Simulation summary

Crystal  Space group  Functional  Bader partial charge averaged over La sites [e]  Bader partial charge averaged over Pt sites [e]  Bader partial charge averaged over Sn sites [e]
La2Pt6Sn  C2/m  r²SCAN  1.66  -0.68  0.77